Calculated properties

Calculations on an O atom (bonded to 2 In and 1 Ga; 2.94 Å from the defect) at an O vacancy (charge 0; the missing O was bonded to 2 Ga and 1 Zn; nearest metals Zn at 1.3 Å, Ga at 1.6 Å, Ga at 1.7 Å, Ga at 3.5 Å and In at 3.8 Å) in amorphous InGaZnO4 of low density (4.75 g/cm³) with r²SCAN (remark: not checked against measurements; a learned potential made the glass; with the core hole its sign may differ) yield an initial-state oxygen 1s core-electron binding energy minus its mean value in the film without defects of 0.09 eV and a ΔEB(O 1s, initial state) with respect to the same site in the defect-free cell of -0.05 eV.